{"compound": "α-cristobalite SiO₂(101) slab with single (Q3) silanols at a coverage of 4.9 nm⁻²", "system": "Sn atom (in C6H18N3Sn; bonded to 3 N, and to O of the surface) of the adsorbed product of the step O-H* + Sn(NMe2)4 → O-Sn(NMe2)3* + HNMe2, adsorption density 0.61 nm⁻²", "method": "r²SCAN ΔSCF on r²SCAN+rVV10 geometries", "remark": "its lab check passed, but had no case like this; its calibration, in a metal, may not carry over; the product may have lower forms", "Sn 3d5/2 BE (vs. E_vac of the adsorbate-free surface, one-point calibration to experiment) [eV]": 492.81}